Calculated properties

ordered ZnSe0.75S0.25 (space group P-43m, No. 215), (110) surface plane, Zn2Se2-terminated, with Zn2SeS beneath, from the bulk band edges by HSE06 → VBM depth below vacuum 6.43 eV
Mg3VO4 (space group Cmmm, No. 65), (241) surface plane, Mg3VO4-terminated, with Mg3VO4 beneath, from the bulk band edges by HSE06 → VBM depth below vacuum 4.30 eV
GeAs2Se4 (space group R-3m, No. 166), (0001) surface plane, Se-terminated, with As beneath, from the bulk band edges by HSE06 → VBM depth below vacuum 5.23 eV
Ba3Al4O9 (space group P-1, No. 2), (001) surface plane, AlO-terminated, with 2 O beneath, from the bulk band edges by r2SCAN → VBM depth below vacuum 5.54 eV
Sr3GaN3 (space group P63/m, No. 176), (10-11) surface plane, Sr-terminated, with N beneath, from the bulk band edges by HSE06 → VBM depth below vacuum 2.69 eV
BaDy2PdO5 (space group P4/mbm, No. 127), (001) surface plane, terminated by a half-occupied layer of O, with Dy2O beneath, from the bulk band edges by HSE06 (remark: 4f levels left out) → VBM depth below vacuum 7.01 eV
SrAg2S2 (space group P-3m1, No. 164), (10-12) surface plane, S-terminated, with Ag beneath, from the bulk band edges by HSE06 → VBM depth below vacuum 5.37 eV
ZnTa2N4 (space group Fd-3m), (110) surface, ending in half a plane of N over half a plane of Ta, half a plane of N and ZnTaN2, from the bulk band edges by r2SCAN → VBM depth below vacuum 5.47 eV
CaLaCrWO6 (space group Pc), (10-1) surface, ending in half a plane of O over O, CaLaCrW, O, 2 O and 2 O, from the bulk band edges by r2SCAN+U → VBM depth below vacuum 4.11 eV
SrCaLaBiO6 (space group Pc, No. 7), (010) surface plane, O-terminated, with O and LaO beneath, from the bulk band edges by HSE06 → VBM depth below vacuum 7.06 eV
alpha-ZnP2O6, (110) surface plane, O-terminated, with ZnO beneath, from the bulk band edges by r2SCAN → VBM depth below vacuum 8.23 eV
SrB4O7 (space group Pmn21, No. 31), (100) surface plane, B-terminated, with 2 O beneath, from the bulk band edges by r2SCAN → VBM depth below vacuum 8.22 eV